Calculated properties

Formula  Space group  Case  Method  Remark  Result
substrate-free Hf0.5Zr0.5O2 film with a thickness of 8 cation layers, cut parallel to the (011) plane of the polar Pca21 crystal  -  clean slab, polar axis along c, alternating Hf/Zr layers, in-plane lattice constants optimized, areas and face polarity labels taken from the as-cut slab  LDA on r2SCAN+rVV10 geometries  not checked against measurements; the film left that phase as it relaxed, and what it became depends on the search  surface excess energy per unit area relative to the parent crystal, averaged over both sides 1.156 J/m2; ΔE vs. bulk monoclinic (P21/c) 381.4 meV per cation; vacuum level of the positively polarized surface relative to the negatively polarized surface 0.00 eV
fluorinated monoclinic HfO2(001), with 7.6 bridging F per nm²  -  recoil ejection of O from the surface, single trajectory, O bonded to 2 Hf atoms of the slab and 0.21 Å lower than the highest atom, given 10.74 eV of kinetic energy along the outward normal, 1.06 nm² supercell, T = 0 K  r2SCAN molecular dynamics  -  kinetic energy of O along the surface normal at t = 4.87 fs 8.81 eV; kinetic energy of O along the surface normal at t = 10.62 fs 5.41 eV; kinetic energy of O along the surface normal at t = 16.82 fs 3.19 eV; kinetic energy of O along the surface normal at t = 26.09 fs 2.20 eV; kinetic energy of O along the surface normal at t = 37.24 fs 1.49 eV; kinetic energy of O along the surface normal at t = 50.46 fs 1.06 eV
wurtzite AlN  -  (0001) film at -2% biaxial strain  GGA-PBEsol  not checked against measurements  longitudinal acoustic velocity along c (open circuit) 11.33 km/s
antiperovskite Ni3InN  -  at the r2SCAN equilibrium geometry  PBEsol + Boltzmann transport with a constant mean free path  the same calculation in r2SCAN missed its lab check  295 K Hall concentration (unsigned, from the mean Hall coefficient) 1.00 ×10²² cm⁻³; carrier Hall mobility normalised to a mean free path of 1 nm at 295 K 3.13 cm² V⁻¹ s⁻¹
clean (110) surface of NiAl  -  F atom (bonded to Al of the surface) of adsorbed atomic F, coverage = 1.08/nm2  RPBE ΔSCF on r2SCAN+rVV10 geometries  its lab check passed, but had no case like this  BE(F 1s) relative to the Fermi edge with single-line experimental calibration 683.25 eV
cubic diamond (C)  -  (O_{C} + O_{C}) complex, minimum-energy configuration at every charge state  r²SCAN  the spin is unsure  donor level (+/0) above E_v 1.53 eV; pressure coefficient of ε(+1/0) − E_V 10 meV/GPa; pressure coefficient of E_C − ε(+1/0) -5 meV/GPa
orthorhombic La3B2N4  Immm  r2SCAN-relaxed structure, a < b < c  PBEsol + Boltzmann transport with a constant mean free path  not checked against measurements  orbital MR (B ⊥ I, Bλ = 100 T nm, three-axis average) 0.41 %; orbital MR (B ⊥ I, Bλ = 1000 T nm, three-axis average) 15 %; orbital Δρ_∥/ρ_0 averaged over three axes at Bℓ = 100 T·nm 0.081 %; orbital Δρ_∥/ρ_0 averaged over three axes at Bℓ = 1000 T·nm 4.5 %
amorphous indium zinc oxide with an atomic In:Zn ratio of 1:5  -  O atom (bonded to 4 Zn; 3.47 Å from the defect) at an O vacancy (charge +2; the missing O was bonded to 4 Zn; nearest metals Zn at 2.0 Å, Zn at 2.4 Å, Zn at 2.4 Å, Zn at 2.5 Å and Zn at 3.2 Å)  LAK on r2SCAN geometries  such values missed their lab check; a learned potential made the glass; includes a lasting rearrangement of the glass  nuclear quadrupole coupling constant C_Q of ¹⁷O 1.76 MHz
the aqueous conversion of [In(C7H5O3)(OH)(H2O)4]⁺ (octahedral, singlet, ligand bound by 1 carboxyl O, protonated at phenolic O) to [In(C7H4O3)(H2O)4]⁺ (octahedral, singlet, ligand bound by 1 carboxyl O and 1 phenolic O)  -  balanced by liquid water; ligand, in any protonation state: salicylate  ωB97M-V/SMD//B3LYP-D4 with no outer waters  not checked against measurements  ΔG°(25 °C) 1.2 kJ mol⁻¹
removal of one oxygen atom from an isolated IrOI molecule to leave IrI  -  -  ωB97M-V//ωB97X-D3(BJ)  not checked against measurements; unsure, as CCSD(T) disagrees; a ground state's spin is unsure; spin-contaminated  BDE(0 K) 4.60 eV
Al on N's site in a stack of amorphous HfO2 between TiN(111) electrodes with 5.2 more O per nm²  -  outermost electrode layer at interface 1, site coordinated by 6 Ti, 8.6×10¹³ cm⁻²  LAK  one site in one model; the defect moves or rebonds away from this site  net atomic charge of Al from Bader analysis 0.74 e
SiH3SiHSiH3 adsorbed on Si-terminated t-MoSi2(112)  -  -  rev-vdW-DF2  -  net Bader charge of the adsorbate 0.00 e; work function change upon adsorption at one adsorbate per 1.24 nm² 0.00 eV; upper end of the adsorbate's harmonic vibrational spectrum 2147 cm⁻¹